MgSb2Se2S2 in C2/m, (101) surface; r2SCAN; surface energy σ 0.15 J/m²
MgNiO2 in Imma; r2SCAN+U; V/N 9.2 Å^3/atom
ZnC2 in P42/mnm; G0W0 from r2SCAN (with r2SCAN's spin-orbit coupling added); minimum vertical band gap from one-shot GW with spin-orbit coupling 4.81 eV; calculated direct QP gap minus fundamental QP gap (G_0W_0, SOC included) 0.23 eV
KBiO2 in C2/c; r2SCAN+rVV10; magnetization M 0.00 μ_B/atom